First-principles data

* V_O with added S near the a-HfO2/a-In2O3 interface, 2.0 Å into the amorphous HfO2 from interface 1: TASK (remark: one site in one model; a metastable level in HSE06; includes a wider rearrangement of the stack; the same calculation in HSE06 missed its lab check) defect level (+3/+2) above EV of a-In2O3 0.09 eV